First-principles data

rhombohedral germanium telluride, silver substitutional on germanium (Ag_Ge); HSE06 + a hydrogenic model with r2SCAN's band mass (remark: spin-orbit coupling matters here, and is left out; less sure for a partly filled d or f shell; this method missed its lab check); transition level ε(−/0) measured from the VBM 0.00 eV; transition level ε(−/0) measured down from the CBM 0.73 eV
monoclinic HfO2 (space group P21/c), Ru on Hf's site, net spin 2 μB at charge 0 and 1 μB at charge -1; DFT-HSE06; transition level ε(−/0) measured from the VBM 2.76 eV; transition level ε(−/0) measured down from the CBM 2.96 eV